Computed values

| Crystal | Symmetry | System | Method | Remark | Result | measured |
|---|---|---|---|---|---|---|
| C2H12F6N6Ti | C2/m | +2.4% biaxial strain in the (001) plane, other dimensions held | HSE06+D3 | - | theoretical smallest direct gap 4.770 eV; energy relative to the unstrained cell 1.850 meV/atom; mean in-plane stress, positive in tension 1.702 GPa | - |
| BaCa3Se4 | Cmmm | - | LDA | - | theoretical smallest direct gap 1.796 eV | - |
| HP2-SiS2 | P21/c | - | LDA | - | theoretical smallest direct gap 2.551 eV | - |
| Si24H56BiI9N4 | P-1 | - | LDA | - | theoretical smallest direct gap 2.130 eV | - |
| anatase titanium dioxide | I4_1/amd | -3% biaxial strain in the (001) plane, other dimensions held | GW (G₀W₀@PBE) | - | theoretical smallest direct gap 4.266 eV | unstrained TiO2 (anatase, I41/amd): smallest direct gap = 3.5 eV |
| Li2HSbS4 | P1 | - | B3LYP | - | theoretical smallest direct gap 3.454 eV | - |
| InAlO3 | R3c | -2% biaxial strain in the (10-10) plane | r²SCAN | - | theoretical smallest direct gap 3.174 eV | - |
| C4H12F4O2Se2Sn2 | P-1 | -1.2% uniaxial strain along [100] | rVV10 | - | theoretical smallest direct gap 3.697 eV | - |
| C5H4N2O3S2 | P-1 | at 2 GPa | r²SCAN+rVV10 | - | theoretical smallest direct gap 2.365 eV | - |
| CaZrNb2O8 | I-4m2 | +3% shear strain between [110] and [001] | BLYP | - | theoretical smallest direct gap 3.314 eV | - |
| C26H12S8 | P-1 | - | HSE06+D3(BJ) | doubtful: the cell may not be fully relaxed | theoretical smallest direct gap 2.113 eV | - |
| CS2 | Cmce | -0.8% biaxial strain in the (001) plane | CAM-B3LYP | - | theoretical smallest direct gap 7.069 eV; median energy of the optical transitions 8.464 eV | - |